Computed values

Ga–Sb bond cleavage in Ga(OH)<sub>2</sub>(H<sub>2</sub>O)-SbH<sub>2</sub> (a cluster model of GaSb) by HCl in aqueous solution, 3 more waters included explicitly, 1 mol dm⁻³ etchant with its components already associated, metal first takes up the new ligand / ωB97M-V/C-PCM//B3LYP-D4 (remark: this method missed its lab check; the metal has fewer neighbors than in many solids, so may react far more easily than its film; the metal may hold too few waters; ωB97M-V's barriers on metals are below measured ones) / overall free-energy barrier ΔG‡ (25 °C, largest climb from the reactants or any earlier minimum) 114.0 kJ mol⁻¹ / log10 of the pseudo-first-order Eyring rate constant per bond in s⁻¹ at 25 °C and 1 mol/L preassociated etchant -7.2
the aqueous cleavage of the Si-N bond of Si(NH2)2F-NHSiH3 (a cluster model of silicon nitride) by water, 6 further explicit waters, in pure water, associative path / ωB97M-V/SMD//B3LYP-D4 (remark: this method missed its lab check; ωB97M-V's Si-N barriers are far below those from measured etch rates) / overall free-energy barrier ΔG‡ (25 °C, largest climb from the reactants or any earlier minimum) 59.8 kJ mol⁻¹ / log10 k (Eyring, per bond, k in s⁻¹, 25 °C, pure water) 2.3